Ni3PdPt4Sn4 (Cm, #8); DFT-r2SCAN; mean separation ⟨d⟩ between palladium and its 11 closest neighbors: 2.873 Å; mean separation ⟨d⟩ between nickel and its 11 closest neighbors: 2.844 Å
(110)-oriented Mg4GaSn5 surface (P4/mmm, #123), 4.7 Å film; DFT-PBEsol; work function φ: 4.16 eV
GeI2 (R-3m, #166), two-dimensional structure, 3 layers; DFT (LDA); orientationally averaged effective hole mass (harmonic average): 1.210 m0
Zr4RuAlC2 (P-6m2), (11-20) surface, 6.5 Å film; DFT-r2SCAN (remark: doubtful); average DOS within approximately ±0.2 eV of the Fermi level: 0.538 states/eV per atom
In3Ga2Al3P8 (Cm), Tl substituting for In (site 2 of 3), 1 in 6; M05; theoretical largest eigenvalue gap in the neighborhood of the Fermi level: 2.899 eV; theoretical highest occupied to lowest unoccupied eigenvalue gap: 2.899 eV
WB (C2/c, #15), fluorine-on-boron substitution (F(B)), 1 in 14; r²SCAN+SOC (remark: doubtful: it includes the strain energy of another functional's geometry); substitution energy: 1.65 eV
ZrGe2O6, (10-11) film, about 12 Å thick (on the ordered crystal's own axes), with Se for the outermost O; SOGGA; theoretical direct gap Eg,dir: 2.323 eV
Ti3AlC (R-3m, #166), thallium-on-aluminum substitution (Tl(Al)), 1 in 7; r²SCAN+rVV10; average DOS within approximately ±0.4 eV of the Fermi level: 0.647 states/eV per atom